| compound | symmetry | system | method | remark | result |
|---|---|---|---|---|---|
| C | Fd-3m | interstitial C next to interstitial C, charge +1, C2h symmetry | DFT-r2SCAN | the defect has a further local mode, which wasn't calculated | mean distance from C to 3 C neighbours (for the other of the defect's two C) 1.334 Å; mean distance from C to 3 C neighbours (for one of the defect's two C) 1.334 Å; total spin magnetic moment 1 Bohr magnetons |
| Ti(OiPr)4 adsorbed on bare Ge(100), with buckled dimers (p(2×2)) | - | coverage 0.39 × 10¹⁴ cm⁻², molecular state | r²SCAN+rVV10 | - | E_def,surf 0.16 eV; deformation energy of the adsorbate 0.48 eV; E_int between the deformed adsorbate and surface -2.48 eV; ΔE_c,nl on adsorption (nonlocal dispersion term) -0.74 eV |
| sp²-bonded amorphous phase of BN | - | reaction B-N + HF → B-F + H-N of one molecule with one B-N bond, single reaction site picked for a low TS: breaking bond 1.48 Å, first shell of attacked B 3 N, first shell of leaving N 3 B, angles to the bond at leaving atom 102° and 143° | PBE0-D3(BJ) on r²SCAN+rVV10 geometries | barely checked against measurements; the glass is a bond-switching model; probably about 0.2 eV too low, to judge by coupled cluster on molecules; the highest of 2 saddles; the H passes by way of another atom | E(TS) − E(free molecule) − E(empty glass) -0.36 eV; activation energy relative to the molecule's lowest-energy state next to the bond 0.08 eV |
| Al3Ti | I4/mmm | interstitial C, D022 structure | DFT-r2SCAN | - | relaxation volume in a 256-site supercell 6.2 Å^3; nearest defect atom–Al distance 1.99 Å; Bader net charge of the carbon atom forming the defect -3.03 e |
| wurtzite-type GaN with gadolinium substituted on 8.33% of the cation sites | - | (0001) film, +3% biaxial strain, Ga₄₄Gd₄N₄₈ SQS cell, homogeneous polarization switching via the h-BN-like structure | DFT-PBEsol | - | spontaneous polarization P_s (half the switched charge along c) 115.2 μC cm⁻² |
| single H₂O molecule on pristine unsupported hexagonal BL SiO₂ | - | at the TS for diffusion through the layer | r²SCAN+rVV10 | - | highest harmonic vibrational frequency of the guest (sheet fixed) 3860 cm⁻¹; harmonic wavenumber ν̃ of the 2nd highest guest mode (rigid membrane) 3783 cm⁻¹; 3rd highest guest harmonic frequency in the rigid-membrane approximation 1602 cm⁻¹; 4th highest normal-mode frequency of the guest in the harmonic, frozen-sheet approximation 474 cm⁻¹; 5th highest normal-mode frequency of the guest in the harmonic, frozen-sheet approximation 426 cm⁻¹; 6th highest normal-mode frequency of the guest in the harmonic, frozen-sheet approximation 412 cm⁻¹ |
| gaseous WSF4 | - | from the crystal with space group Pca21, 8 formula units per primitive cell | rev-vdW-DF2 | - | μ 1.06 D; lowest harmonic vibrational wavenumber 122 cm⁻¹ |
| dissociation of [Bi(OH)₂(H₂O)₄]⁺ into [Bi(OH)₃], 3 H₂O and H⁺ in aqueous solution | - | - | r²SCAN-D4/SMD//B3LYP-D4 with no outer waters and a literature proton hydration energy | the same calculation in ωB97M-V/SMD missed its lab check; the method's mean absolute error on like measurements is 4.0 log units | negative base-10 logarithm of the acid dissociation constant at 25 °C -0.1 |
| aqueous cleavage of the Sn-O bond of Sn(CH3)(OH)2-OSn(OH)2CH3 (a cluster model of a tin-oxo resist) by F⁻ | - | 3 extra explicit H2O, [etchant] = 1 M, incoming ligand coordinates to the metal first | PBE0-D3(BJ)/SMD//B3LYP-D4 | this method missed its lab check; the change with temperature is unreliable; the metal has fewer neighbors than in many solids, so may react far more easily than its film; the metal may hold too few waters; ωB97M-V's barriers on metals are below measured ones; forms with a further bridge, which can be much lower, were left out | log10 of the pseudo-first-order Eyring rate constant per bond in s⁻¹ at 80 °C and 1 mol/L etchant 7.2 |
| [Si(C₄H₃O₆)(OH)₃]²⁻ in aqueous solution | - | trigonal bipyramidal, singlet, ligand bound by 1 alcohol O and 1 carboxyl O, protonated at alcohol O; ligand, in any protonation state: L-tartrate | B3LYP-D4/C-PCM with 12 explicit outer waters | - | mean bond length from Si to the ligand's alcohol O 1.690 Å; mean silicon–carboxyl oxygen bond length 1.899 Å; ⟨r(Si–O_OH)⟩ 1.689 Å; number of hydrogen bonds donated to outer-sphere water molecules 3; number of H-bonds accepted by the solute from the outer waters 11 |
| O vacancy at the 180° domain boundary on the (010) plane in polar Pca2₁ Hf₀.₅Zr₀.₅O₂ | - | with the tetragonal pattern reversed and the polar layers in register, which is locally Pbca, cations ordered in planes that alternate along c, charge 0, defect at (0.25, 0.25, 0.25) of the non-polar parent's cell, 4-fold O site, one defect per 53 Å² of wall | HSE06 on r²SCAN+rVV10 geometries | not checked against measurements | defect–domain-wall binding energy (positive = attractive) 0.002 eV; abs(E_domain 1 − E_domain 2) of the defect 0.023 eV |
| Si_2O≡Si dangling bond near the Si(001)/Al₂O₃ interface | - | 0.6 Å into the Si from interface 1, the upper (001) face of Si against Al2O3, total charge 0, reaction: Si-H + H′2 → Si-H′ + HH′ | r²SCAN+rVV10 | one path at one site in one model; the same calculation in HSE06 missed its lab check | initial-state energy E_IS referenced to the isolated neutral passivated dangling bond and H₂(g) 0.02 eV; transition-state energy E_TS referenced to the isolated neutral passivated dangling bond and H₂(g) 2.10 eV; final-state energy relative to the isolated neutral passivated site and gas-phase H₂ 0.02 eV |
| NH3 adsorbed on bare Si(100), with buckled dimers (p(2×2)) | - | coverage 0.85 per nm², intact | rev-vdW-DF2//r²SCAN+rVV10 | the same calculation in r2SCAN+rVV10 missed its lab check | adsorption energy E_ads (negative = exothermic) -1.47 eV |
| the gas-phase reaction Mg(OAc)2 → Mg(OAc) + OAc | - | - | ωB97M-V//PBE0-D3(BJ) | not checked against measurements | reaction enthalpy for bond cleavage at 298 K 551.7 kJ mol⁻¹; Gibbs free energy change of the reaction at 298 K and 1 bar 491 kJ mol⁻¹; Gibbs free energy change of the reaction at 500 K and 1 bar 448 kJ mol⁻¹; Gibbs free energy change of the reaction at 700 K and 1 bar 405 kJ mol⁻¹ |
| a-Si₃N₄ surface bearing 4.3 NH₂ groups and 4.3 NH groups per nm² | - | reaction N-H* + HfCl4 → N-HfCl3* + HCl at a full inhibitor layer of butanal (bound by butanal → C4H8O*; 0.9 per nm²), lateral cell area 1.16 nm², under 10 Pa of gas | transition-state theory on ωB97M-V//r²SCAN+rVV10 | not checked against measurements; from a constrained structure, not a true saddle; its edge-sharing tetrahedra may be unusually reactive; one patch of a glass that a learned potential made; the slab has a lower form; with estimated vibrations | log₁₀ of the net reaction rate per surface site (s⁻¹) at 150 °C, side reactions ignored 3.5; log₁₀ of the net reaction rate per surface site (s⁻¹) at 250 °C, side reactions ignored 4.1; log₁₀ of the net reaction rate per surface site (s⁻¹) at 350 °C, side reactions ignored 4.1 |
| a 6-atom Ti cluster on Al(111) | - | unreacted with the surface | RPBE | the same calculation in r2SCAN+rVV10 missed its lab check; a larger cell may hold a lower, longer shape; rests on an intact structure that is metastable against reacting with the surface | energy of the heaped or upright form less the flat-lying form 0.39 eV |